When the point defect V_W⁰ (site 1 of 2) in Mo1 Nb1 S8 W2 (No. 156) (supercell size: 36 atoms, reference: pure elements) is calculated with rev-vdW-DF2 (remark: doubtful: it includes the strain energy of another functional's geometry), the energy of formation is 5.9 eV.
When the point defect Ni_Si⁰ (next to 3 Co and 1 Ni) in Co1 Ni1 Si2 Ta2 (No. 160) (supercell size: 24 atoms, reference: pure elements) is calculated with GGA-PBEsol, the energy of formation is 0.4 eV.
When a neutral Ga-on-Y antisite in YIn2GaO6 (R3) (40-atom cell, from the pure elements) is calculated with PET-OMat-S (machine-learned potential), the energy of formation is 4.9 eV.
When the point defect V_S⁰ in Hf1 S1 Si1 (No. 129) ((001) biaxial strain ε = -1%, 24-atom cell, relative to the pure elements) is calculated with LDA (remark: doubtful: it includes the strain energy of another functional's geometry), the energy of formation is 4.3 eV.
When the point defect V_N⁰ in δ-WN (36-atom cell, W-rich growth conditions) is calculated with WC (remark: doubtful: it includes the strain energy of another functional's geometry), the energy of formation is -0.4 eV.
When a neutral Si-on-Os antisite in FeSi-type OsSi (P213) (32-atom cell, Os-rich) is calculated with GGA-PBEsol (remark: doubtful: it includes the strain energy of another functional's geometry), the energy of formation is 2.9 eV.
When the point defect Ge_Te⁰ in alpha-GeTe (No. 160) (biaxially strained by -1.5% in the (0001) plane, supercell of 32 atoms, germanium-rich) is calculated with PET-OMAD-S (machine-learned potential), the energy of formation is 0.8 eV.
We ran GGA-PBEsol on the point defect V_Se⁰ in a sheet of ordered SnS₁.₅Se₀.₅ (supercell size: 36 atoms, reference: pure elements) and found that its energy of formation is 1.4 eV.